According to r2SCAN+rVV10, a wurtzite-type ZnO(0001) layer contacted on both sides by grounded WSi$_{2}$(110) electrodes (N = 8 cation planes, tetragonal WSi$_{2}$ strained to the film's in-plane lattice constants, abrupt interfaces, single-domain polarization) (remark: not checked against measurements) has an average out-of-plane polar off-centering of cations relative to anions in the bulk of 0.63 Å.

At the r2SCAN+rVV10 level, the SrVO$_{3}$(001)/wz-GaN(0001)/SrVO$_{3}$(001) heterostructure in short circuit with VO$_{2}$ electrode termination at both interfaces (monodomain film of 8 cation layers, SrVO$_{3}$ in the cubic perovskite structure strained to match it, abrupt interfaces) (remark: not checked against measurements) shows an average out-of-plane polar off-centering of cations relative to anions in the bulk of 0.64 Å.

At the r2SCAN+rVV10 level, an MFM capacitor of tetragonal (P4mm) PbZr$_{0.5}$Ti$_{0.5}$O$_{3}$ (001) with its Rh-terminated RhAl(001) top and bottom electrodes shorted (16 cation planes thick, ending in (Zr,Ti)O2 below and PbO above, ordered alloy, CsCl-type RhAl strained to fit the film, abrupt single-domain model, polarized toward the top interface) (remark: not checked against measurements) shows an average out-of-plane polar off-centering of cations relative to anions in the bulk of 0.42 Å.

At the r2SCAN+rVV10 level, a shorted metal-ferroelectric-metal structure of Pca2_1 ZrO$_{2}$(001) with N-terminated TiN(111) as top and bottom electrodes (NaCl-type TiN strained onto a film of 8 cation planes, sharp-interface monodomain model, polarization relative to the cubic CaF₂-type structure) (remark: not checked against measurements) shows an average out-of-plane polar off-centering of cations relative to anions in the bulk of 0.29 Å.